Calculated properties

Formula & Space group & System & Theory & Remark & log₁₀ c_eq (dissolved P atoms per host atom, T = 100 °C) & log₁₀ c_eq (dissolved P atoms per host atom, T = 400 °C) & log₁₀ c_eq (dissolved P atoms per host atom, T = 800 °C) \\
\hline
cubic molybdenum (Mo) & Im3̄m & P trapped at a vacancy, vacancies in equilibrium, under 1 bar each of PH3 and H2, if no compound forms & RPBE on rescaled r2SCAN geometries & not checked against measurements; beyond the dilute limit, so only a formal value & -0.3 & 0.6 & 1.1 \\
cubic rhodium (Rh) & Fm3̄m & P trapped at a vacancy, vacancies in equilibrium, under 1 bar each of PH3 and H2, if no compound forms & r2SCAN+rVV10 on rescaled r2SCAN geometries & not checked against measurements; it has a very soft mode at the vacancy, so its vibrations are rough; beyond the dilute limit, so only a formal value & 10.8 & 7.4 & 6.0 \\